r²SCANh gives Ag2Te4O11 (space group P-1) a magnetic moment per atom of 0.0 μB per atom. r2SCAN meta-GGA predicts that Zn5Re2N8 (space group I-4m2) has a magnetic moment per atom of 0.0 μB per atom. r2SCAN meta-GGA predicts that GeIrO4 (space group Pmma) has a magnetic moment per atom of 0.0 μB per atom. r²SCAN+rVV10 predicts that Cs2Sc15In14Te31 (space group R3) has a magnetic moment per atom of 0.0 μB per atom. r²SCAN+rVV10 gives Al2SbAs (space group I-42d) a magnetic moment per atom of 0.0 μB per atom. r2SCAN meta-GGA gives Sr4La2Bi2Zn3NiTa4O24 (space group P-1) (remark: the magnetic order is undecided) a magnetic moment per atom of 0.1 μB per atom. r2SCAN meta-GGA predicts that Ti4Pt2C3 (space group R-3m) has a magnetic moment per atom of 0.0 μB per atom. r²SCAN+U predicts that α-NaVO3 has a magnetic moment per atom of 0.0 μB per atom. r2SCAN meta-GGA gives Al3C (space group R-3m) a magnetic moment per atom of 0.0 μB per atom. r2SCAN meta-GGA predicts that Mn4Ni6CuGe6 (space group Im-3m) has a magnetic moment per atom of 0.0 μB per atom. r²SCAN+rVV10 predicts that Li2AgI3 (space group Cmc21) has a magnetic moment per atom of 0.0 μB per atom. r²SCAN+rVV10 predicts that InSb2Te4 (space group R-3m) has a magnetic moment per atom of 0.0 μB per atom. r2SCAN meta-GGA gives SrLaCuO4 (space group I4mm) a magnetic moment per atom of 0.0 μB per atom. HSE06 hybrid DFT predicts that Sr29La2O32 (space group I4/mmm) has a magnetic moment per atom of 0.0 μB per atom. r²SCAN+rVV10 gives LiAlTe2 (space group P-4m2) a magnetic moment per atom of 0.0 μB per atom. r2SCAN meta-GGA gives Ga2Ti4O9 (space group C2/c) (remark: the magnetic order is undecided) a magnetic moment per atom of 0.0 μB per atom.